[rev-vdW-DF2] atomic Cl adsorbed on Ni/Si-terminated NiSi(111) precovered with 1.9 (EtCp) per nm², 1.54 nm² cell (remark: this method missed its lab check on clean surfaces): adsorption energy (negative values indicate binding) = -3.93 eV
[rev-vdW-DF2//r2SCAN+rVV10] (110) ZnF2, ligand transfer F* + GeCl4 → Cl* + GeFCl3, which hands Cl to a top Zn atom (originally bonded to 5 F), 1.65 nm² surface cell (remark: not checked against measurements): adsorption energy of the reactant in the initial state, negative when bound = -0.64 eV, ΔE_rxn (separated reactants → separated products) = 0.02 eV, reaction energy before product desorption, relative to the separated reactants = -0.32 eV, energy change on desorption of the gaseous product = 0.34 eV, reaction energy ΔE = E(separated products) − E(separated reactants), lowest-energy surface structure found = -0.17 eV